Simulation summary

We ran r2SCAN+U, scaled to measurement on Ag2MgS4Si in #121 and found that its Eem(Mn²⁺) from r²SCAN+U is 2.08 eV.